Calculated properties

non-crystalline SiO2 with 4.1 F atoms per square nanometre, ligand transfer F* + SOCl2 → Cl* + SOFCl, which hands Cl to a top Si atom (originally bonded to 3 O and 1 F), surface area of 1.45 nm² per cell by transition-state theory on r2SCAN+rVV10 (remark: this method missed its lab check on barriers; one patch of a glass that a learned potential made; the surface is metastable, as it has a lower form) → log10 of the pseudo-first-order rate constant in s⁻¹ per free site, from the gas at 1 Torr and 150 °C -21.3, log10 of the pseudo-first-order rate constant in s⁻¹ per free site, from the gas at 1 Torr and 250 °C -17.0, log10 of the pseudo-first-order rate constant in s⁻¹ per free site, from the gas at 1 Torr and 350 °C -14.1, log10 k (k in s⁻¹) at 150 °C, starting from the adsorbed state -15.1, log10 k (k in s⁻¹) at 250 °C, starting from the adsorbed state -9.9, log10 k (k in s⁻¹) at 350 °C, starting from the adsorbed state -6.4